transition-state theory on r2SCAN+rVV10 run on bare Mo(110), reaction [C5H4N]* + MoO2Cl2 → Cl* + [C5H4N]MoO2Cl* at a full inhibitor layer of pyridine (bound by pyridine → C5H4N* + ½ H2; 4.6 per nm²), 1.54 nm² cell, gas at 10 Pa (remark: not checked against measurements; from a constrained structure, not a true saddle; the adsorbed precursor is ionized, so this holds only at about one per cell; the product can fall back, so it assumes a further step that takes 1 s; with estimated vibrations) finished: log10 of the net turnover frequency in s⁻¹ at 250 °C, neglecting competing reactions = -9.8, log10 of the net turnover frequency in s⁻¹ at 400 °C, neglecting competing reactions = -10.8, log10 of the net turnover frequency in s⁻¹ at 550 °C, neglecting competing reactions = -11.4
transition-state theory on r2SCAN+rVV10 run on aminated m-HfO2(001) (3.8 μ-NH2 and 3.8 μ-OH per nm²), reaction HfCl4 → HfCl3* + Cl*, surface cell area 1.06 nm², p = 10 Pa (remark: this method missed its lab check on sticking probabilities; a lower path may exist; the product can fall back, so it assumes a further step that takes 1 s; the slab has a lower form; with estimated vibrations) finished: log10 of the net turnover frequency in s⁻¹ at 150 °C, neglecting competing reactions = -7.4, log10 of the net turnover frequency in s⁻¹ at 250 °C, neglecting competing reactions = -5.4, log10 of the net turnover frequency in s⁻¹ at 350 °C, neglecting competing reactions = -4.6, log10 of the net turnover frequency in s⁻¹ at 450 °C, neglecting competing reactions = -4.0
transition-state theory on HSE06-D3(BJ)//r2SCAN+rVV10 run on NH2/OH/NH-terminated amorphous Si2N2O (1.7, 3.4 and 3.4 groups/nm², respectively), reaction O-H* + Hf(MeCp)2Me(OMe) → O-Hf(MeCp)2(OMe)* + CH4 (Hf(MeCp)2Me(OMe) = methoxo(methyl)bis(methylcyclopentadienyl)hafnium), surface cell area 1.18 nm², p = 10 Pa (remark: r2SCAN+rVV10 missed its lab check on sticking probabilities; its edge-sharing tetrahedra may be unusually reactive; one patch of a glass that a learned potential made; the slab has a lower form; with estimated vibrations) finished: log10 of the net turnover frequency in s⁻¹ at 150 °C, neglecting competing reactions = -1.1, log10 of the net turnover frequency in s⁻¹ at 250 °C, neglecting competing reactions = -1.7, log10 of the net turnover frequency in s⁻¹ at 350 °C, neglecting competing reactions = -2.1, log10 of the net turnover frequency in s⁻¹ at 450 °C, neglecting competing reactions = -2.4
transition-state theory on optB88-vdW//r2SCAN+rVV10 run on methylated a-SiO2 (SiOCH model) with 2.8 Si-CH3 and 1.4 OH per nm², reaction [C2H3O2]* + Ru(PhEt)(Et-chd) → [C2H3O2]Ru(PhEt)* + Et-chd (Ru(PhEt)(Et-chd) = (1-ethyl-1,4-cyclohexadiene)(ethylbenzene)ruthenium) at a full inhibitor layer of acetic acid (bound by AcOH + OH* → C2H3O2* + H2O; 0.7 per nm²), surface cell area 1.45 nm², p = 10 Pa (remark: not checked against measurements; crowded by its periodic images; no saddle was found; one patch of a glass that a learned potential made; the products lie above the transition state; the slab may have a lower form; with estimated vibrations) finished: log10 of the net turnover frequency in s⁻¹ at 150 °C, neglecting competing reactions = -26.2, log10 of the net turnover frequency in s⁻¹ at 250 °C, neglecting competing reactions = -20.4, log10 of the net turnover frequency in s⁻¹ at 350 °C, neglecting competing reactions = -16.4
transition-state theory on optB88-vdW//r2SCAN+rVV10 run on clean W(110), reaction C3H7O* + H2 → iPrOH + H* at a full inhibitor layer of isopropanol (bound by iPrOH → C3H7O* + ½ H2; 4.0 per nm²), surface cell area 1.48 nm², p = 10 Pa (remark: r2SCAN+rVV10 missed its lab check on layers' densities and losses; a barrierless path may exist; a higher saddle may lie on the way; the loss may only thin the layer) finished: log10 of the net turnover frequency in s⁻¹ at 150 °C, neglecting competing reactions = -7.4, log10 of the net turnover frequency in s⁻¹ at 250 °C, neglecting competing reactions = -3.3, log10 of the net turnover frequency in s⁻¹ at 350 °C, neglecting competing reactions = -1.5, log10 of the net turnover frequency in s⁻¹ at 450 °C, neglecting competing reactions = -0.9
transition-state theory on HSE06-D3(BJ)//r2SCAN+rVV10 run on Cu2O(100) with 5.6 bridging OH per nm² (a model of copper's native oxide), carrying the product of Mo(cht)(CO)3 → Mo(cht)(CO)2* + CO, reaction Mo(cht)(CO)2* + H2 → MoH(CO)2(cht·H)*, surface cell area 1.43 nm², p = 10 Pa (remark: not checked against measurements; the product can fall back, so it assumes a further step that takes 1 s; the reference surface relaxed to a lower form; with estimated vibrations) finished: log10 of the net turnover frequency in s⁻¹ at 150 °C, neglecting competing reactions = -16.1, log10 of the net turnover frequency in s⁻¹ at 250 °C, neglecting competing reactions = -15.0, log10 of the net turnover frequency in s⁻¹ at 350 °C, neglecting competing reactions = -14.2, log10 of the net turnover frequency in s⁻¹ at 450 °C, neglecting competing reactions = -13.6
transition-state theory on optB88-vdW//r2SCAN+rVV10 run on clean Ru(0001), reaction Ta(NtBu)(NMe2)3 → C10H26N4Ta* + H* (by C-H scission; Ta(NtBu)(NMe2)3 = (tert-butylimido)tris(dimethylamido)tantalum) at a full inhibitor layer of butanethiol (bound by BuSH → C4H9S* + ½ H2; 5.7 per nm²), surface cell area 1.57 nm², p = 10 Pa (remark: not checked against measurements; a surface atom is drawn up, over an unknown barrier; from a constrained structure, not a true saddle; the final products' energy is unknown; with estimated vibrations) finished: log10 of the net turnover frequency in s⁻¹ at 150 °C, neglecting competing reactions = -57.6, log10 of the net turnover frequency in s⁻¹ at 250 °C, neglecting competing reactions = -48.0, log10 of the net turnover frequency in s⁻¹ at 350 °C, neglecting competing reactions = -41.4
transition-state theory on HSE06-D3(BJ)//r2SCAN+rVV10 run on a-Si3N4 surface bearing 4.3 NH2 groups and 4.3 NH groups per nm², reaction N-H* + Mn(iPr-amd)2 → N-Mn(iPr-amd)* + HiPr-amd (Mn(iPr-amd)2 = bis(N,N'-diisopropylacetamidinato)manganese), surface cell area 2.33 nm², p = 10 Pa (remark: r2SCAN+rVV10 missed its lab check on sticking probabilities; a higher saddle may lie on the way; its edge-sharing tetrahedra may be unusually reactive; one patch of a glass that a learned potential made; the adsorbed molecule has a nearly broken bond; the slab has a lower form) finished: log10 of the net turnover frequency in s⁻¹ at 150 °C, neglecting competing reactions = 3.8, log10 of the net turnover frequency in s⁻¹ at 250 °C, neglecting competing reactions = 3.6, log10 of the net turnover frequency in s⁻¹ at 350 °C, neglecting competing reactions = 3.5, log10 of the net turnover frequency in s⁻¹ at 450 °C, neglecting competing reactions = 3.3